At the LAK with a full core hole on r2SCAN geometries level, an O atom (neighbours Ga at 1.85 Å (which has 4 O), Zn at 2.05 Å (5 O), In at 2.16 Å (5 O), Zn at 2.23 Å (4 O)) in amorphous InGaZnO4 (defect-free, quenched sample 4, 1 eV broadening, energy scale calibrated to ZnO's measured peak) (remark: not checked against measurements; a learned potential made the glass) shows a peak cross-section of the O K-edge absorption (1st of 2 peaks) of 1.35 Mb and a peak cross-section of the O K-edge absorption (2nd of 2 peaks) of 0.46 Mb.